La substituting for Ca in CaSi2 (I41/amd) (1 in 10) was studied in r²SCAN, where its density of states N(E) averaged over approximately E$_{F}$ ± 0.4 eV equals 0.258 states/eV per atom. The neutral Bi vacancy (site 1 of 3) in Bi$_{5}$S$_{7}$ (#12) (36-atom supercell) was studied in BLYP, where its density of states N(E) averaged over approximately E$_{F}$ ± 0.4 eV equals 0.021 states/eV per atom. CoO$_{2}$Zn (#7) was studied in r²SCAN, where its density of states N(E) averaged over approximately E$_{F}$ ± 0.4 eV equals 0.229 states/eV per atom and its maximum local spin moment equals 2.329 μ_B. Within HSE06, ScHfCoZn (P4mm) (remark: doubtful: the cell isn't fully relaxed) is found to have a density of states N(E) averaged over approximately E$_{F}$ ± 0.4 eV of 0.457 states/eV per atom, a spin polarization near the Fermi level of 16.12 % and a maximum local spin moment of 1.771 μ_B. Within rev-vdW-DF2, CoTa$_{2}$V$_{3}$ (#166) is found to have a density of states N(E) averaged over approximately E$_{F}$ ± 0.4 eV of 1.120 states/eV per atom. Within rev-vdW-DF2, neutral Ti on the Nb site in HfN$_{4}$NbTi$_{2}$ (#99) (32-atom supercell) is found to have a density of states N(E) averaged over approximately E$_{F}$ ± 0.4 eV of 0.422 states/eV per atom. Within SCAN+rVV10, a Sn substitutional on Si in CaCo$_{2}$GeSi (#107) (site fraction 1/5) is found to have a density of states N(E) averaged over approximately E$_{F}$ ± 0.4 eV of 0.446 states/eV per atom. Within LDA, a Sn substitutional on Si in HfNi$_{2}$Si$_{2}$ (#139) (site fraction 1/10) is found to have a density of states N(E) averaged over approximately E$_{F}$ ± 0.4 eV of 0.552 states/eV per atom. Within rVV10, neutral Se on the Pt site (site 2 of 3) in Pt$_{3}$Se$_{8}$V (#10) (24-atom supercell) is found to have a density of states N(E) averaged over approximately E$_{F}$ ± 0.4 eV of 0.402 states/eV per atom, a spin polarization near the Fermi level of 37.56 %, a net spin magnetisation per cell of 2.816 μ_B and a maximum local spin moment of 1.484 μ_B. Within BEEF-vdW, a vanadium substitutional on Mo in MoS$_{8}$TiW$_{2}$ (#156) (site fraction 1/4) is found to have a density of states N(E) averaged over approximately E$_{F}$ ± 0.4 eV of 0.212 states/eV per atom. Within r²SCAN, a Zr substitutional on Nb in L21 AlNbRu$_{2}$ (site fraction 1/8) is found to have a density of states N(E) averaged over approximately E$_{F}$ ± 0.4 eV of 0.250 states/eV per atom. Within r2SCAN+rVV10, In$_{3}$Pd$_{12}$W (#123) is found to have a density of states N(E) averaged over approximately E$_{F}$ ± 0.4 eV of 0.471 states/eV per atom.